otherwise H-passivated Si(001)-(2×1) surface, band of the rock of SiH2 bonded to Cl and Ge (one mode per cell) at the reacting site after the step SiH2Cl2(g) → SiH2Cl* + Cl* (at the two atoms of one dimer (bare Si and bare Ge)), 2.4 nm² surface cell by rev-vdW-DF2 (remark: the product may have lower forms) → harmonic wavenumber 458 cm-1
α-cristobalite SiO2(101) with 4.9 NH2 per nm², band of the symmetric C-H stretch of CH3 bonded to C (3 modes per cell) at the reacting site after the step N-H* + Hf(NEtMe)4 → N-Hf(NEtMe)3* + HNEtMe, 1.6 nm² cell by r2SCAN+rVV10 (remark: such values missed their lab check in r2SCAN+rVV10; one of several forms of this termination; the product may have lower forms) → harmonic wavenumber (intensity-weighted mean) 3005 cm-1, anharmonic wavenumber (Morse estimate) 2876 cm-1, harmonic wavenumber with D in place of H 2160 cm-1